Computed values

compound & symmetry & system & theory & result \\
\hline
Al$_4$TiW & Amm2, #38 & - & r²SCAN & volume per atom 15.3 Å3/atom \\
calcium titanate & Pm$\bar{3}$m, #221 & constrained to the SrTiO$_3$ lattice & PBEsol & lowest optical-branch frequency at the BZ center (negative for an imaginary mode) -160.8 cm^-1 \\